| crystal | symmetry | case | method | remark | result |
|---|---|---|---|---|---|
| W on Hf's site in a stack of orthorhombic Hf0.5Zr0.5O2 between W(001) electrodes | - | 1.7 Å from the electrode's outermost atomic layer at interface 1, bonded to 6 O, 7.5×10¹³ cm⁻² | LAK | one site in one model; the defect moves or rebonds away from this site; includes another atom's leaving its site; far spins add noise; not checked against measurements | formation energy at the electrode's Fermi level (against bcc W and hcp Hf) 2.56 eV |
| amorphous In-Ga-Zn-O (In:Ga:Zn = 2:1:1) | - | Ga atom (bonded to 4 O; 3.61 Å from the defect) at interstitial H (charge +1; as a hydroxyl; nearest metals Ga at 2.4 Å, In at 2.7 Å, In at 2.8 Å, Ga at 2.9 Å and Zn at 3.0 Å) | DFT (r2SCAN) | such values missed their lab check; a learned potential made the glass | ⁷¹Ga quadrupolar coupling constant C_Q -18.9 MHz; EFG asymmetry parameter η 0.52 |
| monoclinic HfO$_2$ | P2$_1$/c, no. 14 | (Zr$_{\mathrm{Hf}}$–V$_{\mathrm{O}}$) defect complex, O site type: 4 × Hf at mean 2.20 Å, spin polarization 1 μB at q = -1 and 0 μB at q = -2 | HISS | the spin is unsure; such values missed their lab check | optical ionization energy (vertical) for electron detrapping from charge -2 0.97 eV |
| bulk SiGe (F-43m) in which 3.7% of the germanium sites are occupied by aluminum (impurity density 8.7×10²⁰ cm⁻³) | - | chemically ordered alloy, periodic neutral impurities, r2SCAN lattice of the undoped host, spin-orbit coupling neglected | TASK on r2SCAN geometries | the same calculation in HSE06 missed its lab check | theoretical change in E$_g$ on adding as many holes to the undoped host in jellium 0.021 eV; m*$_{opt}$ (undoped host + jellium, same hole concentration) 0.302 m_e; unscreened Drude plasma frequency of the pure host with equivalent jellium-compensated hole doping 1.99 eV |
| W$_2$C | P-31m, no. 162 | interstitial H (H$_{\mathrm{i}}$) diffusion, ∥ [001], direction of lowest diffusivity, no quantum tunneling | r2SCAN + harmonic transition-state theory | not checked against measurements; most of the impurity would be trapped at vacancies, so a measured diffusivity would be lower; reaching this path from the most stable site may cost more | log10 of the diffusion coefficient in m²/s at 100 °C -20.4; log10 of the diffusion coefficient in m²/s at 400 °C -14.2; log10 of the diffusion coefficient in m²/s at 800 °C -11.4; effective activation energy of diffusivity, −k$_B$ d(ln D)/d(1/T), at 400 °C 1.01 eV; log10 D$_0$ (D$_0$ in m²/s, T = 400 °C) -6.6 |
| amorphous In-Zn oxide (In:Zn = 5:1) | - | Zn atom (bonded to 4 O at 1.92 to 2.00 Å), defect-free, quenched sample 2 | r2SCAN with semicore states | such values missed their lab check; a learned potential made the glass | ⁶⁷Zn NQCC (C_Q) -21.9 MHz |
| H$_3$PO$_4$-induced splitting of In(OH)$_2$(H$_2$O)-SbH$_2$ (InSb model cluster) at its In–Sb bond under aqueous conditions | - | extra explicit waters: 3, etchant: 1 M, path: new group binds to the metal first | LC-ωPBE-D3(BJ)/SMD//B3LYP-D4 | this method missed its lab check; includes the metal's uptake of water; the metal may hold too few waters | Gibbs energy change ΔG for forming the prereaction complex from the separated reactants at 25 °C -43.7 kJ/mol; Gibbs free energy change at 25 °C from the separated reactants to transition state 1 (In-O bond-forming step) -17.1 kJ/mol; relative Gibbs energy of intermediate 1 (bond intact, new group other than H2O on the metal center, 25 °C, separated reactants = 0) -64.8 kJ/mol; G(TS2, 2 H transfers) − G(separated reactants) at 25 °C 35.4 kJ/mol; ΔG of the second intermediate vs. separated reactants (bond intact, new ligand other than H2O on the metal, 25 °C) -9.8 kJ/mol; free energy of the third transition state (In-Sb bond breaking) with respect to the isolated reactants at 25 °C 4.5 kJ/mol |
| Si(100)-(2×1), with one Cl on each dimer atom | - | C atom (in C2H6Ga; bonded to 3 H and Ga; one of 2 alike) of reacted GaMe3 (split into C2H6ClGa (with Cl from the slab, with no bond to the surface) and CH3 (on Si)), coverage 0.85 per nm² | HSE06 ΔSCF on r2SCAN+rVV10 geometries | its lab check passed, but had no case like this; other products may be lower | C 1s XPS binding energy referred to the vacuum level of the surface before adsorption and calibrated to a single measured peak 289.23 eV |